DFT results

We ran the Boltzmann equation for a metal (r²SCAN, scaled by Ziman's formula, with PBEsol's spin-orbit correction) on NaPt₃Be₂ in P4/mmm (spin-orbit: if heavy) and found that its r2SCAN Ziman electron-phonon resistivity at 77 K, SOC-corrected where applicable is 0.99 μΩ·cm. We ran the Boltzmann equation for a metal (r²SCAN, scaled by Ziman's formula, with PBEsol's spin-orbit correction) on Zr₂TaC in R3̄m and found that its r2SCAN Ziman electron-phonon resistivity at 77 K, SOC-corrected where applicable is 11.52 μΩ·cm. When Zr₅GeSb₃ in P6₃/mcm is calculated with the Boltzmann equation for a metal (r²SCAN, scaled by Ziman's formula, with PBEsol's spin-orbit correction), the r2SCAN Ziman electron-phonon resistivity at 77 K, SOC-corrected where applicable is 10.14 μΩ·cm. When ScPtZn in Cmcm is calculated with the Boltzmann equation for a metal (r²SCAN, scaled by Ziman's formula, with PBEsol's spin-orbit correction), the r2SCAN Ziman electron-phonon resistivity at 77 K, SOC-corrected where applicable is 3.00 μΩ·cm. We ran the Boltzmann equation for a metal (r²SCAN, scaled by Ziman's formula, with PBEsol's spin-orbit correction) on CaLuHg₆ in P6̄m2 and found that its r2SCAN Ziman electron-phonon resistivity at 77 K, SOC-corrected where applicable is 8.20 μΩ·cm. When TaBeB in P6̄m2 is calculated with the Boltzmann equation for a metal (r²SCAN, scaled by Ziman's formula, with PBEsol's spin-orbit correction), the r2SCAN Ziman electron-phonon resistivity at 77 K, SOC-corrected where applicable is 1.19 μΩ·cm. When HgSb₂ in P3̄m1 is calculated with the Boltzmann equation for a metal (r²SCAN, scaled by Ziman's formula, with PBEsol's spin-orbit correction), the r2SCAN Ziman electron-phonon resistivity at 77 K, SOC-corrected where applicable is 8.81 μΩ·cm. When V₈Sn in R3̄ (spin-orbit: if heavy) is calculated with the Boltzmann equation for a metal (r²SCAN, scaled by Ziman's formula, with PBEsol's spin-orbit correction), the r2SCAN Ziman electron-phonon resistivity at 77 K, SOC-corrected where applicable is 18.44 μΩ·cm. When SrPtCd in Pnma is calculated with the Boltzmann equation for a metal (r²SCAN, scaled by Ziman's formula, with PBEsol's spin-orbit correction), the r2SCAN Ziman electron-phonon resistivity at 77 K, SOC-corrected where applicable is 3.76 μΩ·cm. We ran the Boltzmann equation for a metal (r²SCAN, scaled by Ziman's formula, with PBEsol's spin-orbit correction) on AlB2-type HfB₂ and found that its r2SCAN Ziman electron-phonon resistivity at 77 K, SOC-corrected where applicable is 0.46 μΩ·cm. When ordered Hf₀.₅Zr₀.₅Mo₂ in F4̄3m is calculated with the Boltzmann equation for a metal (r²SCAN, scaled by Ziman's formula, with PBEsol's spin-orbit correction), the r2SCAN Ziman electron-phonon resistivity at 77 K, SOC-corrected where applicable is 1.68 μΩ·cm. We ran the Boltzmann equation for a metal (r²SCAN, scaled by Ziman's formula, with PBEsol's spin-orbit correction) on ZrW7 in P4/mmm (spin-orbit: if heavy) and found that its r2SCAN Ziman electron-phonon resistivity at 77 K, SOC-corrected where applicable is 1.00 μΩ·cm.